[RPBE ΔSCF on r²SCAN+rVV10 geometries] Ir(111), with a quarter layer of O in fcc hollows (2×2), surface Ir atom (bonded to 9 Ir, and to Cl of the adsorbate; 1.2 Å below the adsorbate-free surface's top heavy atom) beside intact adsorbed AlMe2Cl, coverage 0.98 per nm² (remark: its lab check passed, but had no case like this; at best metastable, as a reacted form is lower): binding energy E_b of the iridium 4f7/2 level with respect to the Fermi energy after calibration to one experimental line = 60.47 eV, ΔE_B(Ir 4f7/2) relative to the substrate line = -0.34 eV